Ca1 O8 S2 Sn1 [P-3m1] was studied in DFT-r2SCAN, where its shear modulus equals 17.6 GPa, its Young modulus equals 48.5 GPa, its transverse contraction ratio equals 0.38, its mass density equals 3.28 g/cc, its hydrostatic bulk modulus equals 65.2 GPa and its A^U equals 4.4.

La2Ir3PdAl4 [P-4m2] was studied in DFT-r2SCAN, where its shear modulus equals 32.3 GPa, its Young modulus equals 89.5 GPa, its transverse contraction ratio equals 0.39, its mass density equals 9.34 g/cc, its hydrostatic bulk modulus equals 130 GPa and its A^U equals 0.19.